## CaLaIrZn (C2)
LDA results
DOS within ~0.4 eV of EF: 0.666 states/eV per atom

## trigonal ordered InP0.75As0.25 (No. 156), neutral antisite P on the As sublattice (P_As), 32-atom cell, from the pure elements
LDA results
remark: doubtful: it includes the strain energy of another functional's geometry
formation energy: 0.01 eV

## tetragonal LaInOSe2(100) (No. 129), 6.1 Å film
PBEsol+D3(BJ) results
ionization potential: 3.92 eV

## monoclinic MoTlOI4 (No. 5), nanosheet, 3 layers
r2SCAN results
remark: not the ground state
largest on-site spin moment: 0.477 Bohr magnetons

## hexagonal ordered Hf0.5Zr0.5N (No. 187)
MACE-MPA-0 (machine-learned potential) results
E_f: -1.75 eV atom⁻¹

## spinel Ni2GeO4, Sb at the Ni position (Sb_Ni), 1 in 8
r2SCAN results
total spin magnetic moment of the cell: 13 Bohr magnetons
largest on-site spin moment: 1.652 Bohr magnetons

## tetragonal CeNiB4 (No. 139)
PBEsol results
lattice parameter a: 7.544 angstrom
lattice parameter c: 8.530 angstrom
measured: a = 7.626, c = 8.6 Å (298 K)

## monoclinic InGa2AlSe6(001) (No. 15), 6.5 Å film
PBEsol results
surface energy per unit area: 0.20 J/m²

## monoclinic CdPbAsP (No. 9)
r2SCAN results
cell volume per atom: 28.5 Å3/atom

## triclinic Cu3Nb2O8 (No. 2), N at the O position (N_O) (site 4 of 4), 1 in 16
r2SCAN results
remark: not the ground state
total spin magnetic moment of the cell: 5 Bohr magnetons
largest on-site spin moment: 0.679 Bohr magnetons

## BaMg2Bi2 (I4/mmm)
vdW-DF3-opt2 results
calculated width of the largest electronic gap close to EF: 0.236 eV
calculated ε(lowest unoccupied) − ε(highest occupied): 0.236 eV

## orthorhombic Pd5Au2Ag (No. 55), neutral Au vacancy defect (v_Au), 32-atom cell
optB88-vdW results
DOS within ~0.4 eV of EF: 1.107 states/eV per atom